{"formula": "As2Ba3Br3PSr3", "sg": "Cm, monoclinic", "xc": "r2SCAN", "remark": "doubtful", "harmonic average of the effective mass of holes over crystal directions [m0]": 2.363}
{"formula": "Fr2TlScCl6", "sg": "Fm-3m", "xc": "PBEsol", "harmonic average of the effective mass of holes over crystal directions [m0]": 0.662, "polycrystalline shear modulus in the Voigt-Reuss-Hill approximation [GPa]": 7.62, "Young's modulus E in the Hill approximation [GPa]": 20.47, "single-crystal elastic constant C11 [GPa]": 48.31, "single-crystal elastic constant C12 [GPa]": 8.29}
{"formula": "B6P5Sb", "sg": "P31m, trigonal", "xc": "PBEsol", "harmonic average of the effective mass of holes over crystal directions [m0]": 0.392, "polycrystalline shear modulus in the Voigt-Reuss-Hill approximation [GPa]": 145.8, "Young's modulus E in the Hill approximation [GPa]": 334.0, "largest normal-mode wavenumber at the simulation cell's Brillouin-zone center [1/cm]": 827.5, "alloy formation enthalpy from the P63mc parent compounds BP and BSb [meV per atom]": 43.64, "ν (Hill average)": 0.145}
{"formula": "Br4H2IIn", "sg": "P1, triclinic", "xc": "rVV10", "remark": "doubtful", "harmonic average of the effective mass of holes over crystal directions [m0]": 1.165}
{"formula": "MgTiRhTl", "sg": "F-43m", "xc": "TM", "harmonic average of the effective mass of holes over crystal directions [m0]": 0.848}
{"formula": "O6SnSr2Zr", "sg": "C2/m, monoclinic", "xc": "r2SCAN", "remark": "doubtful", "harmonic average of the effective mass of holes over crystal directions [m0]": 2.080}
{"formula": "Cd2Rb2SnTe4", "sg": "C2/m, monoclinic", "xc": "PBEsol", "harmonic average of the effective mass of holes over crystal directions [m0]": 0.657, "polycrystalline shear modulus in the Voigt-Reuss-Hill approximation [GPa]": 11.83, "Young's modulus E in the Hill approximation [GPa]": 29.91, "ν (Hill average)": 0.265, "isotropic aggregate VP [km/s]": 2.621}
{"formula": "BeMg3S4", "sg": "R-3m, rhombohedral", "xc": "PBEsol", "remark": "doubtful", "harmonic average of the effective mass of holes over crystal directions [m0]": 0.561}
{"formula": "InGaAl2Sb4", "sg": "Cm", "xc": "PBEsol", "harmonic average of the effective mass of holes over crystal directions [m0]": 0.089, "polycrystalline shear modulus in the Voigt-Reuss-Hill approximation [GPa]": 27.06, "Young's modulus E in the Hill approximation [GPa]": 68.81, "ν (Hill average)": 0.271, "Vickers hardness (empirical model) [GPa]": 4.087}
{"formula": "BaGe2O5", "sg": "C2/c, monoclinic", "xc": "optB88-vdW", "remark": "doubtful", "harmonic average of the effective mass of holes over crystal directions [m0]": 2.933}
{"formula": "CdO6Pb2Te", "sg": "Fm-3m, cubic", "xc": "mBEEF", "remark": "doubtful", "harmonic average of the effective mass of holes over crystal directions [m0]": 1.840}
{"formula": "tetragonal BaO2", "sg": "I4/mmm, tetragonal", "xc": "AM05", "harmonic average of the effective mass of holes over crystal directions [m0]": 3.123}
{"formula": "S3Se3TiZr2", "sg": "R3, rhombohedral", "xc": "r2SCAN+rVV10", "harmonic average of the effective mass of holes over crystal directions [m0]": 0.276}
{"formula": "MgZn7SSe7", "sg": "P3m1", "xc": "r2SCAN", "harmonic average of the effective mass of holes over crystal directions [m0]": 0.422}
{"formula": "AsNaTe2", "sg": "R3m, rhombohedral", "xc": "LDA", "harmonic average of the effective mass of holes over crystal directions [m0]": 0.514}
{"formula": "W3MoS7O", "sg": "Pm", "xc": "HSE06+D3(BJ)", "harmonic average of the effective mass of holes over crystal directions [m0]": 0.583, "polycrystalline shear modulus in the Voigt-Reuss-Hill approximation [GPa]": 57.28, "Young's modulus E in the Hill approximation [GPa]": 138.5, "largest normal-mode wavenumber at the simulation cell's Brillouin-zone center [1/cm]": 598.1, "alloy formation enthalpy from the Pmm2 parent compounds W3MoS8 and W3MoO8 [meV per atom]": 46.52, "ν (Hill average)": 0.209}
{"formula": "Cl2ILi", "sg": "R-3m, rhombohedral", "xc": "LDA (VWN)", "remark": "doubtful", "harmonic average of the effective mass of holes over crystal directions [m0]": 2.104}
{"formula": "BiAsTe3", "sg": "P21/m", "xc": "PBEsol", "harmonic average of the effective mass of holes over crystal directions [m0]": 0.468, "polycrystalline shear modulus in the Voigt-Reuss-Hill approximation [GPa]": 13.35, "Young's modulus E in the Hill approximation [GPa]": 34.60, "ν (Hill average)": 0.296, "isotropic aggregate VP [km/s]": 2.578}
{"formula": "B2CaO6Zr", "sg": "R-3c, rhombohedral", "xc": "r2SCAN", "harmonic average of the effective mass of holes over crystal directions [m0]": 2.247}
{"formula": "In2Ga2AlP5", "sg": "I-4m2", "xc": "HLE17", "harmonic average of the effective mass of holes over crystal directions [m0]": 0.272}
{"formula": "Ga2SSeTe", "sg": "Cm", "xc": "r2SCAN", "harmonic average of the effective mass of holes over crystal directions [m0]": 0.674}
{"formula": "Ba2GeO4", "sg": "Fddd, orthorhombic", "xc": "SCAN+rVV10", "harmonic average of the effective mass of holes over crystal directions [m0]": 2.023}
{"formula": "AlBaInO4", "sg": "P63, hexagonal", "xc": "PBEsol", "remark": "doubtful", "harmonic average of the effective mass of holes over crystal directions [m0]": 2.568}
{"formula": "CaClPSr", "sg": "P3m1, trigonal", "xc": "r2SCAN", "remark": "doubtful", "harmonic average of the effective mass of holes over crystal directions [m0]": 1.424}